Calculated properties

Formula & Space group & System & Theory & Remark & Result \\
\hline
CrSn$_4$ intermetallic & Im$\bar{3}$m & - & DFT-PBEsol & - & elastic constant C44 33.42 GPa; largest spin moment on one atom 2.510 μB; Poisson's ratio (Hill average) 0.257; longitudinal speed of sound in a polycrystal 3.861 km/s; transverse speed of sound in a polycrystal 2.208 km/s; elastic Debye temperature 251.9 K \\
LaY$_4$Cu intermetallic & P4/mmm & - & DFT-PBEsol & without LO-TO splitting & highest zone-center phonon frequency 138 cm-1 \\
magnesium zinc telluride Mg$_3$Zn$_4$Te$_7$ & R3m & - & DFT-HSE06 & - & formation energy -0.8 eV/atom \\
K$_4$H$_2$ClBr & P2/m & (001)-plane biaxial strain: +1.5% & r²SCAN+D4 & - & energy relative to the unstrained cell 1.033 meV/atom; mean in-plane stress, positive in tension 0.384 GPa \\
scandium indium oxide Sc$_3$InO & Pm$\bar{3}$m & - & r²SCAN+rVV10 & - & density of states within about 0.2 eV of the Fermi level 0.640 states/eV per atom \\
barium magnesium antimonide BaMg$_2$Sb$_2$ & C2/c & - & PET-OMat-S+D3(BJ) (machine-learned potential) & - & energy relative to the I4/mmm structure 57.63 meV/atom \\
TiZrHfBa$_3$O$_9$ & P3m1 & - & DFT (LDA) & - & hole mass (harmonic mean over directions) 1.216 m_e \\
TaMoGa intermetallic & I4mm & - & PET-OMat-S (machine-learned potential) & - & lowest optical phonon at the zone centre (negative if imaginary) 164.3 cm⁻¹ \\